{"compound": "SrPbSn2O6", "space_group": "I-42m", "method": "r2SCAN", "directional harmonic mean hole mass ⟨1/m_h*⟩⁻¹ [mₑ]": 1.429}
{"compound": "monoclinic Li2PtO3", "space_group": "C2/m", "method": "HSE06", "remark": "doubtful", "directional harmonic mean hole mass ⟨1/m_h*⟩⁻¹ [mₑ]": 1.907}
{"compound": "monoclinic Si3CO8", "space_group": "C2", "method": "PBEsol", "remark": "doubtful", "directional harmonic mean hole mass ⟨1/m_h*⟩⁻¹ [mₑ]": 5.546}
{"compound": "CsHg2TlSe4", "space_group": "I222", "method": "r2SCAN", "remark": "doubtful", "directional harmonic mean hole mass ⟨1/m_h*⟩⁻¹ [mₑ]": 1.426}
{"compound": "monoclinic Si4SOSe6", "space_group": "Cm", "method": "r2SCAN+D3(BJ)", "directional harmonic mean hole mass ⟨1/m_h*⟩⁻¹ [mₑ]": 2.047}
{"compound": "SrPb2Te3", "space_group": "Immm", "method": "mTASK", "remark": "doubtful", "directional harmonic mean hole mass ⟨1/m_h*⟩⁻¹ [mₑ]": 0.250}
{"compound": "BeZn2CdSeTe3", "space_group": "Cm", "method": "r2SCAN", "directional harmonic mean hole mass ⟨1/m_h*⟩⁻¹ [mₑ]": 0.345, "Voigt–Reuss–Hill shear modulus [GPa]": 23.63, "Hill Young's modulus E_H [GPa]": 61.33, "alloy formation enthalpy from the Cm parent compounds BeZn3SeTe3 and BeCd3SeTe3 [meV per atom]": 12.08, "Poisson's ratio from the Hill-averaged bulk and shear moduli": 0.298, "longitudinal acoustic velocity (polycrystalline average) [km s⁻¹]": 3.870}
{"compound": "Au2AsPO8", "space_group": "C2", "method": "PBEsol", "directional harmonic mean hole mass ⟨1/m_h*⟩⁻¹ [mₑ]": 2.303, "Voigt–Reuss–Hill shear modulus [GPa]": 14.78, "Hill Young's modulus E_H [GPa]": 37.66, "maximum phonon frequency at Γ (simulation cell) [1/cm]": 1007, "alloy formation enthalpy from the C2/c parent compounds AuPO4 and AuAsO4 [meV per atom]": 4.889, "Poisson's ratio from the Hill-averaged bulk and shear moduli": 0.274}
{"compound": "tetragonal Zn4SiGeO8", "space_group": "I-4", "method": "WC", "directional harmonic mean hole mass ⟨1/m_h*⟩⁻¹ [mₑ]": 3.184}
{"compound": "LaYSi2O7", "space_group": "C2", "method": "mBJ", "remark": "doubtful", "directional harmonic mean hole mass ⟨1/m_h*⟩⁻¹ [mₑ]": 2.977}
{"compound": "monoclinic InGa5Te4S2", "space_group": "Cm", "method": "r2SCAN+D3(BJ)", "directional harmonic mean hole mass ⟨1/m_h*⟩⁻¹ [mₑ]": 0.598}
{"compound": "monoclinic Rb3K3Cd6As4P2", "space_group": "C2/m", "method": "r2SCAN", "directional harmonic mean hole mass ⟨1/m_h*⟩⁻¹ [mₑ]": 0.073, "alloy formation enthalpy from the P-3m1 parent compounds RbKCd2P2 and RbKCd2As2 [meV per atom]": 0.299}
{"compound": "rhombohedral B5P2AsSb2", "space_group": "R3m", "method": "PBEsol", "directional harmonic mean hole mass ⟨1/m_h*⟩⁻¹ [mₑ]": 0.256}
{"compound": "CaHF", "space_group": "Pmc21", "method": "r2SCAN", "remark": "doubtful", "directional harmonic mean hole mass ⟨1/m_h*⟩⁻¹ [mₑ]": 4.102}
{"compound": "SrCO3", "space_group": "Ama2", "method": "r2SCAN", "remark": "doubtful", "directional harmonic mean hole mass ⟨1/m_h*⟩⁻¹ [mₑ]": 3.917}
{"compound": "tetragonal In2CdGeSe4", "space_group": "I-42m", "method": "r2SCAN", "remark": "doubtful: the gap is so narrow that the bands may be inverted", "directional harmonic mean hole mass ⟨1/m_h*⟩⁻¹ [mₑ]": 0.493}